Simulation summary

At the ωB97M-V//ωB97X-D3(BJ) level, gaseous Si(nBu)F3 (name: butyltrifluorosilane) shows a C 2p contribution to the hole orbital after ionisation without geometry relaxation of 73 %, a H 1s contribution to the hole orbital after ionisation without geometry relaxation of 11 %, a F 2p contribution to the hole orbital after ionisation without geometry relaxation of 7 % and an rms radius of the hole orbital for vertical ionization of 2.1 Å.
According to HSE06, a defect pair of a Si vacancy and a Ge-on-Si substitution in 3C-silicon carbide (in the lowest form on its migration path) (remark: not checked against measurements) has a lowest principal value of the force dipole tensor at defect charge q = 0 (positive when it dilates the crystal) of -24.3 eV, an intermediate eigenvalue of the elastic dipole tensor in charge state 0 (positive for lattice expansion) of -11.8 eV and a largest principal value of the elastic dipole tensor in charge state 0 (positive for lattice expansion) of 7.8 eV.
According to transition-state theory on optB88-vdW//r2SCAN+rVV10, the reaction [C4H10O3P]* + HfI4 → I* + [C4H10O3P]HfI3* at a full inhibitor layer of butylphosphonic acid (bound by BuPO3H2 → PC4H10O3* + ½ H2; 5.7 per nm²), less one molecule per cell, on clean Ru(0001) surface (1.57 nm² cell, gas at 10 Pa) (remark: not checked against measurements; a chelated product may be lower; from a constrained structure, not a true saddle; includes a rearrangement of the surface; the reference layer relaxed to a lower form; the top may be a constrained point on the way into the layer; with estimated vibrations) has a log kb (base 10, backward reaction, s⁻¹) at 250 °C of -10.9.
At the r2SCAN level, aluminum on a boron site at a coherent twin boundary (CTB) on (111) in boron nitride in F-43m (a rotation twin, charge 0) (remark: not checked against measurements) shows an E_seg at the site nearest the fault plane, negative for binding of -0.109 eV, an E_seg at the most stable site near the fault, negative for binding of -0.214 eV and a change in fault energy per 1% of sites, estimated for a dilute random solid solution of -5.7 mJ/m².
At the r2SCAN+rVV10 level, HNEtMe adsorbed on bare RuAl(110) (coverage 1.00 per nm², intact) shows a Q_Bader(adsorbate), net of 0.08 e and a ΔΦ_ads of -1.17 eV.
According to transition-state theory on optB88-vdW//r2SCAN+rVV10, the reaction [C2H3O2]* + HfCl4 → Cl* + [C2H3O2]HfCl3* at a full inhibitor layer of acetic acid (bound by AcOH + OH* → C2H3O2* + H2O; 5.4 per nm²) on amorphous Al2O3 with 7.2 OH per nm² (1.11 nm² cell, gas at 10 Pa) (remark: not checked against measurements; one patch of a glass that a learned potential made; the reference layer relaxed to a lower form; the slab has a lower form; with estimated vibrations) has an Arrhenius Ea of the reaction from the adsorbed state at 250 °C of 2.10 eV, a log10 of the first-order rate constant for reaction of the adsorbed species, in s⁻¹, at 250 °C of -7.2, a log kb (base 10, backward reaction, s⁻¹) at 250 °C of 12.7 and a log₁₀ of the forward reaction rate per surface site (s⁻¹) at 250 °C, back reaction ignored of -7.2.
At the HSE06 level, an O dangling bond (backed by one Si) with added OH near the interface of SiO2 on Si(001) (4.0 Å into the amorphous SiO2 from interface 1) (remark: one site in one model; the site was built around H, so may be tight; a lower structure may be missing; not checked against measurements) shows a binding energy (positive if bound) relative to a free OH radical (Fermi level at the VBM of Si) of 1.35 eV, a binding energy (positive if bound) relative to a free OH radical (Fermi level at mid-gap of Si) of 0.78 eV and a binding energy (positive if bound) relative to a free OH radical (Fermi level at the CBM of Si) of 0.22 eV.
At the PBEsol level, the Mo-terminated A15 Mo3Al(001) / 8.2 Cl atoms per nm² / AlMo2-terminated A15 Mo3Al(001) junction (listed from the bottom up, close-packed rows parallel) (remark: the same calculation in r2SCAN missed its lab check; an idealized interface; a lower structure may exist) shows a work of separation at the weakest cut of 1.87 J/m2.
At the HSE06 level, Cu migration by the interstitial mechanism in wurtzite ZnO in P63mc (path: the lowest for long-range travel within one plane, charge +1) (remark: a rival form or path lies close; not checked against measurements) shows a lowest eigenvalue of the saddle-point elastic dipole tensor relative to the orientation-averaged ground state (positive for lattice expansion) of -4.4 eV, an intermediate principal value of the saddle-point elastic dipole tensor relative to the orientation-averaged ground state (positive = expansive) of -2.4 eV and a largest principal value of the saddle-point elastic dipole tensor relative to the orientationally averaged ground-state dipole tensor (positive for lattice expansion) of -1.2 eV.
According to PBEsol + Boltzmann transport, Al3Ni in Pnma (remark: the same calculation in r2SCAN missed its lab check) has an a-axis electron mean free path at 295 K, ρλ/ρph of 13.2 nm, an electron mean free path in the b direction at 295 K, as the ρλ product over the electron-phonon resistivity of 11.1 nm, an electron mean free path λ along c at 295 K, from the ρλ product and the phonon-limited resistivity of 11.3 nm, a current-weighted electron MFP along a at 295 K of 15.3 nm, a b-axis electron mean free path at 295 K (current-weighted average) of 12.5 nm and a current-weighted electron MFP along c at 295 K of 12.7 nm.
At the optB88-vdW//rev-vdW-DF2 level, *RhCl(PF3)2 → *Rh(PF3)2 + *Cl on NH*-precovered Rh(111), 3.8 NH* nm⁻² (1.57 nm² cell) (remark: the same calculation in rev-vdW-DF2 missed its lab check on clean surfaces' barriers; it may split as it lands) shows an Ea from the adsorbed reactant of 0.41 eV.
According to PBEsol on r2SCAN geometries, Sn_i in amorphous Ta50C25N25 (relaxed from the largest voids, mean over sites) (remark: not checked against measurements; a learned potential made the glass; the glass settled further at some sites) has a solution energy relative to bulk Sn of 1.72 eV.
At the r2SCAN+rVV10 level, a free-standing (0001) film of 6 cation layers cut from wurtzite (P63mc) AlN (2×2 cell, with 3 × (OH⁻ added on the positive face and H⁺ added on the negative face) per 33 Å² cell) (remark: not checked against measurements) shows a surface energy (mean of both faces, relative to the crystal and free H2O at 0 K) of -0.04 J/m2, an E_rel (refs. bulk P63mc WZ and free H2O, 0 K) of -7.5 meV per cation and a total-energy change per pair of compensating surface charges, relative to the bare film, with H2O consumed (negative if favored) of -5.610 eV.
At the r2SCAN level, a Zn atom (neighbours O at 1.92, 1.96, 1.99 and 2.02 Å; nearest metal Ga at 3.07 Å; 2.33 Å from the defect) at an O vacancy (charge +1; the missing O was bonded to 1 In, 1 Ga and 1 Zn; nearest metals Ga at 1.9 Å, Zn at 2.3 Å, In at 2.6 Å, Zn at 3.0 Å and In at 3.5 Å) in amorphous oxide with a metal composition of In:Ga:Zn = 4:2:3 (remark: not checked against measurements; a learned potential made the glass; it may ionize in a larger cell; the isotropic part lacks core polarization; this form is never the stable one in HSE06) shows an A_iso(⁶⁷Zn) of -7.0 MHz, a smallest-magnitude principal component of the zinc-67 hyperfine interaction of -3.0 MHz, a principal ⁶⁷Zn HFCC (middle in magnitude) of -8.2 MHz and a largest-magnitude ⁶⁷Zn A-tensor principal component of -9.6 MHz.
At the r2SCAN+rVV10 in VASP level, HfCp2Me2 adsorbed on bare Cu2O(111) (coverage 0.81 per nm², intact) (remark: not checked against measurements; the surface is metastable, as it has a lower form; at best metastable, as a reacted form is lower in r2SCAN+rVV10) shows a binding energy to the surface (negative if bound) of -1.81 eV.
According to r2SCAN+rVV10, the removal of one surface atom as Si(g) on bare Si0.5Ge0.5(100), with buckled dimers (p(2×2)) (1.23 nm² cell) (remark: not checked against measurements; an upper bound; one random arrangement of the alloy) has a minimum removal energy over the sites sampled, any ligands coming from the surface of 5.72 eV.
At the RPBE level, Re3B in Cmcm (remark: not checked against measurements; the lattice has imaginary phonons at 295 K in one or more functionals) shows a ballistic conductance per unit area across the (111) plane of 0.895 ×10¹⁵ S/m² and a ballistic conductance per area, mean over all planes of 0.793 ×10¹⁵ S/m².
According to HSE06 on r2SCAN+rVV10 geometries, AlN (wurtzite), Sc content 50% of cation sites ((0001) film at -2% biaxial strain, one quasi-random Al24Sc24N48 cell, lowest unconstrained path found for polarization reversal in 48 formula units) has a calculated Eg (at the transition state) of 3.72 eV.
At the r2SCAN + Boltzmann transport with a constant mean free path level, LuCd2 in P6/mmm (r2SCAN structure) (remark: not checked against measurements; the lattice has imaginary phonons at 295 K in one or more functionals) shows a transverse orbital magnetoresistance Δρ/ρ at Bλ = 100 T nm (averaged over three axes) of 0.80 %, a transverse orbital magnetoresistance Δρ/ρ at Bλ = 1000 T nm (averaged over three axes) of 22 %, an ordinary (orbital) longitudinal magnetoresistance averaged over three axes at a field–mean-free-path product of 100 T nm of 0.31 % and an ordinary (orbital) longitudinal magnetoresistance averaged over three axes at a field–mean-free-path product of 1000 T nm of 8.8 %.
According to transition-state theory on rev-vdW-DF2//r2SCAN+rVV10, the etch step (*Ge)GeCl3 → *GeCl + GeCl2(g) (GeCl2 leaving; once the site has reacted with 2 HCl) on Ge(100)-(2×1) slab fully Cl-capped at the dimers, one Cl per dimer atom (1.28 nm² cell) (remark: r2SCAN+rVV10 missed its lab check on barriers; includes the strain of a crowded layer) has a log10 of the barrier-crossing rate constant in s⁻¹ at 25 °C of 1.4, a log10 of the barrier-crossing rate constant in s⁻¹ at 250 °C of 6.5 and a log10 of the barrier-crossing rate constant in s⁻¹ at 600 °C of 9.2.
At the r2SCAN molecular dynamics level, the recoil ejection of S from the surface of 1L-MoS2 (kick along the outward normal to the S atom, which has 3 S-Mo bonds to the surface and is outermost, 1.40 nm² cell at 0 K) (remark: not checked against measurements) shows a min. recoil energy required for ejection of 6.35 eV and a threshold recoil energy / frozen-atom removal energy of 1.05.
At the rev-vdW-DF2 level, the elementary step Al(C2H5)3Cl* + TiCl3* → Al(C2H5)2Cl* + Ti(C2H5)Cl3* on the Al-terminated (110) surface of γ-TiAl (remark: this method missed its lab check; the barrier may be too low, as DFT didn't follow the whole path) shows a transition-state energy relative to the separately adsorbed reactants of 0.32 eV.
At the scalar-relativistic Hartree-Fock level, an isolated neutral Rb–Te atom pair (lowest electronic state found, relative to the separate atoms) (remark: not checked against measurements) shows an interaction energy ΔE_int at 0.3 Å of 11256.7 eV, an interaction energy ΔE_int at 0.35 Å of 7721.5 eV, an interaction energy ΔE_int at 0.4 Å of 5350.7 eV, an interaction energy ΔE_int at 0.45 Å of 3801.2 eV, an interaction energy ΔE_int at 0.5 Å of 2795.2 eV and an interaction energy ΔE_int at 0.6 Å of 1626.7 eV.
At the LAK on r2SCAN geometries level, an O atom (neighbours Zn at 2.02 Å (which has 5 O), In at 2.22 Å (6 O), In at 2.24 Å (6 O), In at 2.32 Å (6 O); 2.56 Å from the defect) at interstitial H (charge -1; as H on metal; nearest metals Ga at 1.6 Å, In at 2.5 Å, In at 2.8 Å, In at 3.1 Å and Ga at 3.2 Å) in InGaZnO4 (amorphous) (remark: such values missed their lab check; a learned potential made the glass; usually not the lowest form at this charge) shows a ¹⁷O NMR quadrupolar coupling parameter C_Q of -1.66 MHz and a quadrupole asymmetry parameter η of 0.80.